First-principles data

vdW-DF2 gives an As_P center in BaSiP2O8 [C2/m] (1-in-8 replacement) (remark: doubtful: it includes the strain energy of another functional's geometry) an energy of substitution of 4.7 eV. GGA-PBEsol gives tetragonal scheelite BiVO4 [I41/a] an elastic stiffness coefficient c44 of 46.51 GPa, a Poisson's ratio (Hill) of 0.342, a longitudinal wave velocity of the polycrystalline aggregate of 5.336 km s⁻¹, a polycrystalline transverse sound velocity of 2.613 km s⁻¹ and a Debye temperature Θ_D from the average sound velocity of 375.7 K.